First-principles data

At the r2SCAN on rescaled PBEsol geometries level, a freestanding 0.8-nm-thick (110)-oriented thin film of cobalt aluminide (Pm-3m, no. 221) (thickness: 4 atomic layers, top-side adsorbate: ordered N at 8.9 atoms/nm², temperature: 300 K, transport direction: [001]) (remark: not checked against measurements) shows a ballistic conductance per width (Fermi level shifted by -0.2 eV) of 7.33 G₀/nm, a ballistic conductance per width (Fermi level shifted by -0.1 eV) of 4.71 G₀/nm, a ballistic conductance per width (Fermi level shifted by +0.1 eV) of 5.81 G₀/nm and a ballistic conductance per width (Fermi level shifted by +0.2 eV) of 5.06 G₀/nm.

According to HSE06 on r2SCAN geometries, a Ga atom (bonded to 4 O at 1.82 to 1.95 Å) in low-density a-InGaZnO4 model with ρ = 5.24 g·cm⁻³ (quenched sample no. 3, free of defects) (remark: such values missed their lab check; a learned potential made the glass; the sign means little, as η is near 1) has a quadrupole coupling C_Q of ⁷¹Ga of -19.2 MHz.

At the ωB97M-V//ωB97X-D3(BJ) level, the gas-phase dissociation WCp(CO)2 → W(CO)2 + Cp (remark: not checked against measurements; a ground state's spin is unsure) shows a bond dissociation energy at 0 K of 5.05 eV.

At the harmonic transition-state theory on r2SCAN+rVV10//rev-vdW-DF2 level, Ta(CO)2(a) → Ta(CO)(a) + CO(a) at the Al-terminated Al3Ta(110) surface (remark: the same calculation in rev-vdW-DF2 missed its lab check on barriers) shows a log10 of the forward rate constant in s⁻¹ (200 °C) of -3.5, a log10 of the forward rate constant in s⁻¹ (300 °C) of -0.7, a log10 of the forward rate constant in s⁻¹ (400 °C) of 1.3 and a log10 of the backward rate constant in s⁻¹ (300 °C, per site at unit coverages) of 9.5.

According to optB88-vdW//rev-vdW-DF2, CH3C(C)CHC(C)CH* dissociation to CH3C(C)CHC(C)C* + H* at the (0001) surface of ruthenium (remark: not checked against measurements) has a reaction energy (each species adsorbed separately) of 0.06 eV.

At the DD-r2SCAN level, carbon-site beryllium in 4H-silicon carbide (at the k site of C, total magnetic moment 0 μ_B for q = +4 and 1 μ_B for q = +3) (remark: it has rearranged away from the named sites; an unsure charge correction; such barriers missed their lab check, and real ones can be far lower) shows a Marcus capture barrier (electron capture at charge +4) of 2.13 eV, a classical capture barrier from the configuration-coordinate curves (hole capture at charge +3) of 0.03 eV and a Marcus capture barrier (hole capture at charge +3) of 0.03 eV.

At the B2GP-PLYP-D3(BJ)//ωB97X-D3(BJ) level, the gas-phase dissociation HfI(NMe2)3 → HfI(NMe2)2 + NMe2 (remark: not checked against measurements) shows a bond dissociation energy at 0 K of 4.39 eV.

According to HSE06 on r2SCAN geometries, an O atom (bonded to 1 In and 2 Ga; 3.65 Å from the defect) at an O vacancy holding two H (charge +2; as one H on metal and a hydroxyl; the missing O was bonded to 1 In and 2 Zn; nearest metals Zn at 1.9 Å, In at 2.2 Å, Zn at 2.4 Å, In at 3.1 Å and Zn at 3.6 Å) in a-InGaZnO (In:Ga:Zn = 2:1:3) (remark: such values missed their lab check; a learned potential made the glass) has a quadrupole coupling C_Q of ¹⁷O of 5.33 MHz.

According to transition-state theory on rev-vdW-DF2//r2SCAN+rVV10, the reaction [C6H5S]* + MoO2Cl2 → Cl* + [C6H5S]MoO2Cl at a full inhibitor layer of benzenethiol (bound by PhSH + OH* → C6H5S* + H2O; 2.7 per nm²) on OH-terminated amorphous Al2O3 (7.2 OH nm⁻²) (1.11 nm² surface unit cell, gas-phase pressure of 10 Pa) (remark: not checked against measurements; from a constrained structure, not a true saddle; one patch of a glass that a learned potential made; the slab has a lower form; with estimated vibrations) has a log10 of the net rate per site in s⁻¹, ignoring competing reactions (250 °C) of 4.2, a log10 of the net rate per site in s⁻¹, ignoring competing reactions (400 °C) of 4.0 and a log10 of the net rate per site in s⁻¹, ignoring competing reactions (550 °C) of 3.5.

According to r2SCAN+rVV10, the reaction NH2* + AcOH → OAc* + NH3 (AcOH = acetic acid) on amorphous Si3N4 surface with 4.3 NH2 nm⁻² and 4.3 NH nm⁻² (1.16 nm² surface unit cell) (remark: this method missed its lab check on barriers; an unconfirmed saddle; its edge-sharing tetrahedra may be unusually reactive; one patch of a glass that a learned potential made; the slab has a lower form) has an activation barrier (from the adsorbed state) of 0.77 eV and a transition-state energy (relative to the separated reactants) of -0.25 eV.

At the TASK level, L21 Pd2ScAl (remark: not checked against measurements; the lattice has imaginary phonons at 295 K in one or more functionals) shows a ballistic conductance per area (across the (001) plane) of 0.682 ×10¹⁵ S/m², a ballistic conductance per area (across the (110) plane) of 0.785 ×10¹⁵ S/m², a ballistic conductance per area (across the (111) plane) of 0.853 ×10¹⁵ S/m² and a ballistic conductance per area (mean over all planes) of 0.780 ×10¹⁵ S/m².

According to DFT (PBEsol), interstitial Li in wurtzite ZnO (P63mc) (charge +1) has a distance from Li to O (the 4th to 6th nearest O) of 2.59 Å and a stretching force constant between Li and O (the 4th to 6th nearest O) of -0.8 eV/Å².

According to r2SCAN+rVV10 with PBEsol's Born charges and ε∞, anatase-phase TiO2 in which zirconium replaces 1 of the titanium atoms in 8 formula units (single-domain (101) film, 0% epitaxial strain, P-42m phase, parent anatase axes, T = 0 K, fixed strain) (remark: this method missed its lab check; r2SCAN+rVV10 missed a lab check of how strain shifts anatase's soft mode) has a polarization induced by 1 MV/cm (normal to the film, in the softer sense) of 5.96 μC/cm² and an energy density stored at 1 MV/cm (normal to the film, in the softer sense) of 2.87 J/cm³.

According to HSE06 on r2SCAN geometries, an In atom (bonded to 6 O; to 5 O without the defect; 2.45 Å from the defect) at interstitial H (charge +1; as a hydroxyl; nearest metals In at 2.4 Å, In at 2.6 Å, Ga at 2.6 Å, Ga at 2.6 Å and Zn at 2.7 Å) in amorphous In-Ga-Zn oxide (In:Ga:Zn = 3:2:1) (remark: such values missed their lab check, which had only other elements; a learned potential made the glass) has a quadrupole coupling C_Q of ¹¹⁵In of -247 MHz.

According to r2SCAN+rVV10, the band of the antisymmetric stretch of H bonded to B and Si (mixed with the symmetric stretch of H bonded to B and Si; one mode per cell) at the reacting site after the step B2H6(g) → BH3* + BH3(g) (at the two atoms of one dimer (bare Si and bare Ge)) on otherwise H-terminated Si(001)-2×1 (2.4 nm² supercell) (remark: the product may have lower forms) has a harmonic wavenumber of 1332 cm-1 and a harmonic wavenumber with D in place of H of 948 cm-1.

According to ωB97X-D3(BJ), gaseous YCl3(AsH3) (name: (arsine)trichloroyttrium) has a Hirshfeld charge on the Y atom of 0.63 e, a Hirshfeld charge on each Cl atom of -0.31 e and a Hirshfeld charge on the arsine ligand of 0.30 e.

At the scalar-relativistic LDA level, an isolated pair of neutral K and Pd atoms (lowest electronic state found, relative to the separate atoms) (remark: not checked against measurements) shows an interaction energy (0.25 Å apart) of 9148.9 eV, an interaction energy (0.3 Å apart) of 6097.9 eV, an interaction energy (0.35 Å apart) of 4152.8 eV, an interaction energy (0.4 Å apart) of 2892.7 eV, an interaction energy (0.45 Å apart) of 2083.1 eV and an interaction energy (0.5 Å apart) of 1538.9 eV.

At the PBEsol on rescaled r2SCAN geometries (VASP) level, arsenic on a germanium site at a coherent twin boundary (CTB) on (111) in germanium (Fd-3m, no. 227) (q = +1) (remark: not checked against measurements) shows a segregation energy (on the site nearest the fault plane, negative if bound) of -0.035 eV.

According to HSE06-D3//r2SCAN+rVV10, C2H4 precursor or reactant on a fluorinated monoclinic HfO2(-111) surface with 18.3 fluorine atoms per nm² (0.76 intact molecules per nm²) (remark: not checked against measurements; the surface is metastable, as it has a lower form) has an adsorption energy (negative if bound) of -0.48 eV.

At the CCSD(T)//ωB97X-D3(BJ) level, the gas-phase dissociative ionization e⁻ + Mo(O)HCl → MoOCl + H⁺ + 2 e⁻ (remark: not checked against measurements; some of this molecule's thresholds have a large triples correction) shows a thermochemical threshold energy at 0 K of 16.50 eV.

According to harmonic transition-state theory on r2SCAN+rVV10//rev-vdW-DF2, the reaction RhCp(CO)2* + O* → Rh(cyclo[CCHCHCHCH])(CO)2* + OH* on Rh(111) (remark: the same calculation in rev-vdW-DF2 missed its lab check on barriers; the slab's lower magnetic state isn't used) has a log10 of the forward rate constant in s⁻¹ (200 °C, per site at unit coverages) of 2.7, a log10 of the forward rate constant in s⁻¹ (300 °C, per site at unit coverages) of 4.5 and a log10 of the forward rate constant in s⁻¹ (400 °C, per site at unit coverages) of 5.7.

According to r2SCAN on r2SCAN+rVV10 geometries, the reaction Mg-O + H2O → Mg-OH + H-O of one molecule with one Mg-O bond in MgSiO3 in the amorphous state (at one 1.97 Å bond picked for a low transition state and for a low product, with the attacked Mg bonded to 4 O, and the leaving O to 1 Si and 2 Mg at angles of 91° and 141° to the bond) (remark: the same calculation in r2SCAN+rVV10 missed its lab check on reaction energies; a learned potential made the glass; other bonds change too; the search is unsure in glasses with a metal; the attacked bond doesn't fully break) has a reaction energy (from the free gas and the empty glass, negative if favourable) of -0.93 eV.

According to r2SCAN-D4//ωB97X-D3(BJ), the gas-phase dissociation ScCl3(NH3) → ScCl3 + NH3 (remark: not checked against measurements) has a bond dissociation energy at 0 K of 1.55 eV.

According to HSE06 on r2SCAN geometries, an O atom (bonded to 2 In and 1 Ga at 1.81 to 2.25 Å) in amorphous In-Ga-Zn oxide (In:Ga:Zn = 4:2:3) (defect-free, quenched sample 4) (remark: such values missed their lab check; a learned potential made the glass) has a quadrupole coupling C_Q of ¹⁷O of 4.04 MHz.

At the optB88-vdW//r2SCAN+rVV10 level, the reaction [C4H7O]* + MoCl5 → Cl* + [C4H7O]MoCl4* at a full inhibitor layer of butanal (bound by butanal → C4H7O* + ½ H2; 5.9 per nm²), less one molecule per cell, on bare Mo(110) (1.54 nm² cell) (remark: not checked against measurements; from a constrained structure, not a true saddle; the top may be a constrained point on the way into the layer) shows a transition-state energy (relative to the separated reactants) of -1.36 eV.

At the PW6B95-D3(BJ)//ωB97X-D3(BJ) level, the gas-phase reaction CH3CH2SH + Si(NH2)4 → NH3 + Si(NH2)3(SCH2CH3) (second reactant: a molecular model of an amino group; surface modeled: silicon nitride) (remark: not checked against measurements; part of the path wasn't followed, so the barrier may be higher) shows an activation enthalpy at 298 K (from separated reactants, singlet path) of 76.4 kJ/mol.

According to HSE06 on r2SCAN+rVV10 geometries, Zn/Nb co-substituted wurtzite GaN with cation-site fractions of 33.3% Zn and 16.7% Nb (fully relaxed, single Ga24Zn16Nb8N48 SQS) (remark: this method missed its lab check) has a theoretical band gap (counting any defect levels) of 1.79 eV.

At the r2SCAN with spin–orbit coupling level, CaZn2Ge2 (I4/mmm, no. 139) (cell and coordinates from the r²SCAN meta-GGA) shows a ballistic conductance per area (across the (001) plane) of 0.281 ×10¹⁵ S/m², a ballistic conductance per area (across the (100) plane) of 0.322 ×10¹⁵ S/m², a ballistic conductance per area (across the (110) plane) of 0.323 ×10¹⁵ S/m², a ballistic conductance per area (across the (101) plane) of 0.320 ×10¹⁵ S/m² and a ballistic conductance per area (across the (111) plane) of 0.322 ×10¹⁵ S/m².

At the HSE06 ΔSCF level, a Si atom (bonded to 4 Si at 2.35 to 2.36 Å; 9.0 Å into the Si from the interface) in a stack of SiO2 on Si(001) (model 4) (remark: atoms' shifts narrowly missed their lab check; one small model of the interface; the frozen core made Si's shifts 12% too large in test molecules) shows a core-level Si 2p binding-energy shift (relative to the mean line inside the Si) of 0.00 eV.

According to binary-encounter-Bethe (BEB) theory on Hartree-Fock orbitals with an ωB97M-V threshold, gaseous Pt(PF3)2 (name: bis(trifluorophosphine)platinum) (remark: not checked against measurements; Hartree-Fock's electronic state may differ from DFT's) has a total electron-impact ionization cross section at 10 eV of 0.125 Å², a total electron-impact ionization cross section at 12 eV of 0.640 Å², a total electron-impact ionization cross section at 15 eV of 1.88 Å², a total electron-impact ionization cross section at 20 eV of 3.90 Å², a total electron-impact ionization cross section at 30 eV of 8.43 Å² and a total electron-impact ionization cross section at 50 eV of 13.3 Å².

According to harmonic transition-state theory on rev-vdW-DF2, the decomposition of adsorbed cyclo[CH(SiH)CHCHCHCH] to adsorbed cyclo[CH(Si)CHCHCHCH] and adsorbed H on Si-terminated tetragonal MoSi2(112) (remark: this method missed its lab check on barriers; the surface itself rearranges; the barrier may be too low, as DFT didn't follow the whole path) has a log10 of the forward rate constant in s⁻¹ (200 °C) of 5.8, a log10 of the forward rate constant in s⁻¹ (300 °C) of 7.3, a log10 of the forward rate constant in s⁻¹ (400 °C) of 8.3 and a log10 of the backward rate constant in s⁻¹ (300 °C, per site at unit coverages) of 5.3.

According to RPBE on rescaled r2SCAN geometries, a free-standing 2.83 nm thick (110) film of CuAl2 (I4/mcm) (27 atomic layers, both faces Al-terminated and cut 0.77 Å above the next Cu layer) (remark: not checked against measurements) has an excess energy over the bulk crystal (0 K, surplus atoms referred to Cu metal) of 0.054 eV/atom and an excess energy per nominal surface area (0 K, surplus atoms referred to Cu metal) of 0.81 J/m².